Computed values

When rock salt Al0.67Sc0.33N with Ca on 8.33% of the cation sites and Si on 8.33% of the cation sites (stress-free, one quasi-random Al24Sc16Si4Ca4N48 cell) is calculated with HSE06 on r2SCAN+rVV10 geometries (remark: not checked against measurements), the highest filled level relative to the wurtzite phase's (aligned at the anions) is 0.96 eV and the lowest empty level relative to the wurtzite phase's (aligned at the anions) is -0.65 eV.